DFT results

cubic Cu₃Si (space group No. 221) | r²SCAN+rVV10 | density of states within about 0.2 eV of the Fermi level 0.268 states/eV per atom | mean Fermi velocity 10.21 10⁵ m/s | Drude plasma energy (mean over directions) 8.251 eV | resistivity times mean free path, ρλ (mean over directions) 7.821 10⁻¹⁶ Ω m²